{"formula": "MnThLiGe2", "sg": "#131", "xc": "r²SCAN", "ΔEf [eV per atom]": -0.6}
{"formula": "VRbN2", "sg": "#64", "xc": "r²SCAN", "ΔEf [eV per atom]": -0.9}
{"formula": "Th3As2", "sg": "#62", "case": "spin-unpolarized", "xc": "r²SCAN", "ΔEf [eV per atom]": -1.1}
{"formula": "MnCs2I4", "sg": "#11", "xc": "r2SCAN+U+rVV10", "ΔEf [eV per atom]": -1.4}
{"formula": "PdBrF", "sg": "#4", "xc": "r2SCAN+rVV10", "ΔEf [eV per atom]": -0.9}
{"formula": "Bi3CoOs3O13", "sg": "Cm", "xc": "r²SCAN", "ΔEf [eV per atom]": -1.2}
{"formula": "double perovskite RuLuSr2O6", "xc": "r²SCAN", "ΔEf [eV per atom]": -2.7}
{"formula": "perovskite MoNaO3", "xc": "r²SCAN", "ΔEf [eV per atom]": -2.2}
{"formula": "SnSb2Te4", "sg": "R-3m", "xc": "GGA-PBE", "ΔEf [eV per atom]": -0.2, "experimental value": "formation enthalpy -143.6 kJ/mol (298 K, EMF measurements)"}
{"formula": "Tl3Hg3Ca2", "sg": "#229", "xc": "r²SCAN", "ΔEf [eV per atom]": -0.3}
{"formula": "Lu2Hf2O7", "sg": "Cmmm", "xc": "HSE", "ΔEf [eV per atom]": -3.5}
{"formula": "V2BeO4", "sg": "#227", "xc": "GGA-PBE", "ΔEf [eV per atom]": -2.4}